First-principles data

Crystal & Case & Theory & Remark & Result \\
\hline
non-crystalline HfO$_{2}$ with 6.7 surface OH groups per square nanometer & reaction [C6H6N]* + ZrCl4 → Cl* + [C6H6N]ZrCl3 at a full inhibitor layer of aniline (bound by aniline + OH* → C6H6N* + H2O; 4.2 per nm²), less one molecule per cell,, 1.19 nm² supercell & optB88-vdW//r²SCAN+rVV10 & not checked against measurements; from a constrained structure, not a true saddle; one patch of a glass that a learned potential made; the constraint may raise the top; the products lie above the transition state & transition-state energy relative to the separated reactants -0.43 eV \\
clean (0001) surface of ruthenium & reaction [C6H17N2Si]* + HfCp2Me2 → Me* + [C6H17N2Si]Hf(C5H5)2Me* (HfCp2Me2 = bis(cyclopentadienyl)dimethylhafnium) at a full inhibitor layer of bis(dimethylamino)dimethylsilane (bound by SiMe2(NMe2)2 → SiC6H17N2* + ½ H2; 1.9 per nm²), less one molecule per cell,, 1.57 nm² supercell & r²SCAN+rVV10 & not checked against measurements; from a constrained structure, not a true saddle & transition-state energy relative to the separated reactants 0.51 eV; E$_{a}$ from the adsorbed state 2.03 eV \\
clean (111) surface of copper & reaction AlH3(NMe3) → AlH3* + NMe3* (AlH3(NMe3) = trihydrido(trimethylamine)aluminium) at a full inhibitor layer of butanethiol (bound by BuSH → C4H9S* + ½ H2; 6.1 per nm²), 1.48 nm² supercell & rev-vdW-DF2//r²SCAN+rVV10 & not checked against measurements; a higher saddle may lie on the way; an unconfirmed saddle; includes a rearrangement of the surface; other bonds change too; the inhibitors move aside, over an unknown barrier & transition-state energy relative to the separated reactants 2.14 eV; E$_{a}$ from the adsorbed state 2.41 eV; inhibitor-induced shift in transition-state energy (inhibited minus uninhibited surface, each at its best site) 2.91 eV \\
TiN(111), with a full layer of O in the places of the next N, and H on one O in three, carrying the product of O-H* + Ru(dmbd)(CO)3 → O-Ru(CO)3(dmbd·H)* & reaction Ru(CO)3(dmbd·H)* + H2 → Ru(CO)2(dmbd·H)(H2)* + CO, 0.93 nm² supercell & optB88-vdW//r²SCAN+rVV10 & not checked against measurements & transition-state energy relative to the separated reactants 0.44 eV; overall reaction energy, separated reactants to separated products 0.73 eV \\
clean (110) surface of tungsten & reaction [C6H12BO2]* + HfCl4 → Cl* + [C6H12BO2]HfCl3* at a full inhibitor layer of pinacolborane (bound by HBpin → BC6H12O2* + ½ H2; 2.7 per nm²), 1.48 nm² supercell & optB88-vdW//r²SCAN+rVV10 & not checked against measurements; the top may be a constrained point on the way into the layer & transition-state energy relative to the separated reactants 1.82 eV \\
non-crystalline SiO$_{2}$ with 4.1 surface OH groups per square nanometer & reaction O-[C5H10F3Si]* + HfCl4 → O-HfCl3* + [C5H10F3Si]Cl at a full inhibitor layer of (dimethylamino)dimethyl(3,3,3-trifluoropropyl)silane (bound by SiMe2(C2H4CF3)(NMe2) + H* → SiC5H10F3* + C2H7N; 2.1 per nm²), 1.45 nm² supercell & optB88-vdW//r²SCAN+rVV10 & not checked against measurements; one patch of a glass that a learned potential made; the slab has a lower form & transition-state energy relative to the separated reactants 1.35 eV; E$_{a}$ from the adsorbed state 2.09 eV; reaction energy to the adsorbed products, relative to the separated reactants -0.19 eV; overall reaction energy, separated reactants to separated products 0.71 eV \\